First-principles data

CaAgAsO4 in Cmcm / r2SCAN+D3(BJ)-ATM / volume 13.7 A^3/atom
D019 WCo3, under biaxial strain of -3% in the (0001) plane / DFT-r2SCAN / cell parameter a 4.901 angstrom / lattice constant c 4.183 angstrom / density ρ 13.77 g cm⁻³ / nearest-neighbor distance averaged over all atoms 2.408 angstrom / smallest first-neighbour distance of tungsten 2.451 angstrom / longest W–neighbour distance in the first coordination sphere 2.544 angstrom; vs measured: unstrained WCo3 (Ni3Sn type (D0_19), P63/mmc): a = 5.13, c = 4.13 Å (X-ray diffraction)
SrBi2ZrO6 in R3, at 4 GPa / DFT-r2SCAN / volume 15.1 A^3/atom
Cs3AgO in P63/mmc / r2SCAN+D4 / m_e* 0.67 m0